Calculated properties

Task: estimate the RPBE result for the fluorite CoSi2 Σ11 (113)[1-10] symmetric tilt boundary with Ti replacing Si (1.07 solute atoms per nm²) (remark: not checked against measurements).
Answer: segregation energy from the same sort of site in bulk CoSi2 (negative if bound) (most stable site) -0.51 eV